DFT results

amorphous InGaZnO<sub>4</sub> (a-InGaZnO<sub>4</sub>), O atom (bonded to 1 In, 1 Ga and 1 Zn; 2.48 Å from the defect) at interstitial H (charge -1; as H on metal; nearest metals Zn at 1.6 Å, Zn at 1.7 Å, Zn at 3.0 Å, Ga at 3.1 Å and Zn at 3.2 Å) | r2SCAN (remark: not checked against measurements; a learned potential made the glass; usually not the lowest form at this charge; without the cell's charged background, about 0.2 eV higher per unit of positive charge; with the core hole its sign may differ) | initial-state O 1s core-level shift (CLS) from the mean O binding energy in the defect-free film: -0.88 eV | ΔE<sub>B</sub>(O 1s, initial state) with respect to the same site in the defect-free cell: -0.15 eV